Calculated properties

[r2SCAN+U] Mg2FeO4 (Cmmm): elastic constant C11 = 216 GPa, elastic constant C12 = 83.0 GPa, elastic constant C13 = 44.9 GPa, elastic constant C22 = 275 GPa, elastic constant C23 = 68.4 GPa, elastic constant C33 = 354 GPa
[r²SCAN] Ta2Pd9Au (P4/mmm, #123): ρλ along the worst axis = 78.8 ×10⁻¹⁶ Ω m²
[r2SCAN shifted to the HSE06 gap] AgNbO3 (Pbcm): long-wavelength index of refraction = 2.36, electronic dielectric constant = 5.55, 589 nm refractive index = 2.46, long-wavelength Δn = 0.082, birefringence at 589 nm = 0.104, ν_d = 16
[r²SCAN] BaMg2PtIn (I4mm, #107): 5p-projected electron count per In site in the occupied bands = 3.0, occupied In 5p band centre relative to E_F = -1.77 eV